Calculated properties

HSE predicts that the point defect Cr<sub>Mn</sub> in Sr<sub>2</sub>MnTe<sub>2</sub>F<sub>2</sub> in P-4m2 (1 in 4) has a calculated widest gap near the Fermi level of 1.877 eV, a calculated gap between filled and empty levels of 0.000 eV, a net spin moment of the cell of 1 μB and a largest spin moment on one atom of 4.432 μB. r²SCAN gives CuAg<sub>3</sub>Al<sub>3</sub> in R3 an elastic constant C33 of 184.8 GPa, an elastic constant C44 of 29.75 GPa, an energy of mixing from Ag4Al3 and Cu4Al3 in the R3 structure of 21.38 meV/atom, a Poisson's ratio (Hill average) of 0.360, a longitudinal speed of sound in a polycrystal of 4.621 km/s and a transverse speed of sound in a polycrystal of 2.161 km/s. r²SCAN predicts that Cd substituting for Sn (5-fold site) in Ca2Pt4AuSn3 in C222 (1 in 9) has a lattice constant a of 5.880 Å, a lattice constant b of 5.893 Å, a lattice constant c of 12.28 Å, a mean distance from the doped site to its 5 nearest neighbours of 2.733 Å and a change in volume per atom of 0.190 %. HSEsol+SOC gives an isolated sheet of Hf<sub>3</sub>Zr<sub>2</sub>S<sub>2</sub>Se<sub>8</sub> in Cm (1 layer) an ionization energy of 6.12 eV. GGA-PBEsol gives Sn<sub>2</sub>Si<sub>6</sub>C<sub>7</sub>Ge in R3m a density of states within about 0.4 eV of the Fermi level of 0.107 states/eV per atom. HSEsol gives a neutral La vacancy in La2NiZnO6 in C2/m (40-atom cell) (remark: doubtful) a calculated widest gap near the Fermi level of 0.670 eV and a net spin moment of the cell of 3 μB. rev-vdW-DF2 gives WRhPtNi(100) in I-4m2 (5.7 Å film) (remark: doubtful: it includes the strain energy of another functional's geometry) a surface energy of 3.09 J/m2. GGA-PBEsol gives Mg2ZnHgF4 in P2/m a density of states within about 0.4 eV of the Fermi level of 0.118 states/eV per atom and an energy of mixing from MgHgF2 and MgZnF2 in the R-3m structure of -5.131 meV/atom. r²SCAN predicts that the neutral point defect v<sub>S</sub> (site 6 of 6) in Mo<sub>3</sub>VS<sub>6</sub>Se<sub>2</sub> in Cm (24-atom cell, from the pure elements) (remark: doubtful: it includes the strain energy of another functional's geometry) has a formation energy of 2.77 eV. r²SCAN predicts that a sheet of GeSiS3 in P21/c (2 layers) has an electron affinity of 3.50 eV. HSE06+D3(BJ) gives Sb substituting for Te in PuNTe in P4/nmm (12.5% Sb) a net spin moment of the cell of 30.11 μB and a largest spin moment on one atom of 3.915 μB. r²SCAN+D3(BJ) predicts that a sheet of CdSn2I6 in C2/m (2 layers) has an ionization energy of 5.82 eV.